Hf3C2N(001) surface in I4/mmm, #139, 13.7 Å film; r2SCAN meta-GGA (remark: doubtful: it includes the strain energy of another functional's geometry); surface energy: 1.97 J/m2
Al2Ni(11-20) surface in P-3m1, #164, 5.6 Å film; EAM (force field); surface energy: 1.45 J/m2
rock-salt ScSb in Fm-3m, (001) surface, 5.9 Å film; PET-OMAD-S (machine-learned potential); surface energy: 0.62 J/m2
alpha-LiGaO2(11-20) surface, 8.7 Å film; GGA-PBEsol; surface energy: 1.64 J/m2
CsGaSe3(010) surface in P2_1/c, #14, 12.8 Å film; PET-OMAD-S (machine-learned potential); surface energy: 0.09 J/m2
Nb3VC2 in P3m1, (11-20) surface, 9.3 Å film; GGA-PBE; surface energy: 2.91 J/m2
KF(001) surface in Fm-3m, #225, 10.6 Å film; WC (remark: doubtful: it includes the strain energy of another functional's geometry); surface energy: 0.17 J/m2
CeZnSbO(100) surface in P4/nmm, #129, 6.1 Å film; PET-OMat-S (machine-learned potential); surface energy: 0.55 J/m2
beta1-NiZn(110) surface in P4/mmm, #123, 11.3 Å film; GGA-PBEsol; surface energy: 1.94 J/m2
RuCuAl2(110) surface in Cmme, #67, 4.3 Å film; GGA-PBE; surface energy: 1.58 J/m2
chalcopyrite CuGaS2 in I-42d, (110) surface, 3.8 Å film; revPBE (remark: doubtful: it includes the strain energy of another functional's geometry); surface energy: 0.22 J/m2
RuRh2CoAl4(110) surface in P4mm, #99, 10.4 Å film; r2SCAN meta-GGA (remark: doubtful: it includes the strain energy of another functional's geometry); surface energy: 2.29 J/m2
B2 CoFe(110) surface in Pm-3m, #221, 6.0 Å film; GGA-PBE; surface energy: 2.31 J/m2
Ti2GeSi3(100) surface in C2, #5, 6.3 Å film; GGA-PBEsol; surface energy: 1.99 J/m2
Ta2WMo2(100) surface in C2/m, #12, 6.5 Å film; r2SCAN meta-GGA (remark: doubtful: it includes the strain energy of another functional's geometry); surface energy: 3.28 J/m2
Co2NiCu(100) surface in I4/mmm, #139, 6.9 Å film; EAM (force field); surface energy: 1.88 J/m2
Al2AsSb in R3m, (11-20) surface, 8.4 Å film; SCAN (remark: doubtful: it includes the strain energy of another functional's geometry); surface energy: 0.69 J/m2
beta-SnF2 in P212121, (001) surface, 16.3 Å film; PET-MAD-S 1.6 (machine-learned potential); surface energy: 0.15 J/m2
NaSc2AgO4(010) surface in C2/m, #12, 8.0 Å film; MACE-MPA-0+D3(BJ) (machine-learned potential); surface energy: 1.57 J/m2
InGaP2(11-20) surface in R-3m, #166, 3.8 Å film; DFT-LDA (remark: doubtful: it includes the strain energy of another functional's geometry); surface energy: 0.63 J/m2
In in Fm-3m, (110) surface, 8.5 Å film; GGA-PBE; surface energy: 0.35 J/m2; vs measured: In (phase not stated): mean surface energy = 0.674 J/m² (high temperature, printed temperature unit doubtful)
BaCu(10-10) surface in P6_3/mmc, #194, 3.9 Å film; GGA-PBE; surface energy: 0.58 J/m2
SrZn2Sb2(11-20) surface in P-3m1, #164, 4.5 Å film; r2SCAN meta-GGA (remark: doubtful: it includes the strain energy of another functional's geometry); surface energy: 0.45 J/m2
Co2CuAl(001) surface in C2/c, #15, 8.3 Å film; GGA-PBEsol; surface energy: 1.79 J/m2